Calculated properties

We ran r2SCAN + a Boltzmann size-effect model on BePd$_{3}$ (Cmcm, #63) (J ⟂ [001] within the (100) surface plane, single crystal, Fuchs-Sondheimer-type diffuse surfaces with p = 0) (remark: not checked against measurements; its bulk resistivity comes from a calculation that missed its lab check) and found that its thin-film resistivity at 295 K and 5 nm thickness is 22.3 μΩ cm, its thin-film resistivity at 295 K and 10 nm thickness is 13.7 μΩ cm and its thin-film resistivity at 295 K and 20 nm thickness is 9.38 μΩ cm.
We ran RPBE//rev-vdW-DF2 on the reaction AlH(CH3)2* → Al(CH3)2* + H* on Al/Ni-terminated NiAl(110) precovered with 3.7 (Cp) per nm² (1.64 nm² cell) (remark: an adsorbed state may be short-lived; the layer rearranges into a higher form than its reference, and a lower one may exist) and found that its activation energy of the reverse reaction from the separately adsorbed products is 0.06 eV.
When the gas-phase reaction Ga(Me-amd) → Ga + Me-amd (Me-amd: N,N'-dimethylacetamidinato) is calculated with a collision-limit estimate on CCSD(T)//PBE0-D3(BJ) (remark: not checked against measurements; the program warned about an electronic state), the upper bound on log10(k∞/s⁻¹) at 200 °C is -22.6, the upper bound on log10(k∞/s⁻¹) at 300 °C is -15.7 and the upper bound on log10(k∞/s⁻¹) at 400 °C is -10.9.
We ran HSE06 on Al on B's site next to C on B's site in h-BN (P63/mmc) (at the measured lattice, charge +1, C1 symmetry) and found that its average distance between the defect C atom and 2 neighboring N atoms is 1.347 Å.
When HfO$_{2}$ (polar orthorhombic, No. 29) doped with Ba and Ta on 3.12% and 6.25% of the cation sites respectively (unstressed, disorder represented by a single Hf$_{29}$Ta$_{2}$BaO$_{64}$ quasirandom cell) is calculated with LDA (remark: not checked against measurements), the computed band gap (counting any defect levels) is 3.33 eV.
When cleavage through a sheet of Mn on Al sites in the (10-10) plane of AlN (P63mc) (wurtzite structure, 1.62 Mn per nm² or 1 per 4 primitive cells of the plane, neutral cell, cut between atomic planes 1.79 Å apart, with Al and N outermost on both sides) is calculated with r2SCAN+rVV10 on r2SCAN geometries (remark: not checked against measurements), the change in work of separation per Mn solute atom vs. the undoped crystal, without surface relaxation is -1.55 eV, the critical stress σ$_{c}$ for rigid cleavage, estimated at the r²SCAN peak-stress opening is 42.5 GPa and the relative change in peak traction compared with the pure crystal, estimated at the r2SCAN peak opening is -6.2 %.
We ran PBEsol ΔSCF on r2SCAN+rVV10 geometries on an F atom (in F3Si; bonded to Si; one of 2 alike) of reacted SiF4 (split into F3Si (on N and Si) and F (on Si)) on adsorbate-free β-Si$_{3}$N$_{4}$(0001) (adsorbed at a surface density of 0.67 × 10¹⁴ per cm²) (remark: its lab check passed, but had no case like this; the surface is metastable, as it has a lower form; other products may be lower) and found that its F 1s binding energy (referenced to the vacuum level of the adsorbate-free surface, calibrated to one measured line) is 693.11 eV.
When an In atom (bonded to 6 O at 2.11 to 2.41 Å) in amorphous ternary oxide containing indium and gallium in a mole ratio of 3 to 1 (pristine, quenched model 8) is calculated with LAK on r2SCAN geometries (remark: such values missed their lab check, which had only other elements; a learned potential made the glass), the ¹¹⁵In quadrupolar coupling constant C_Q is -136 MHz.